First-principles data

gamma-Ge3N4 [Fd-3m] / HSE06 / computed electronic band gap 3.4 eV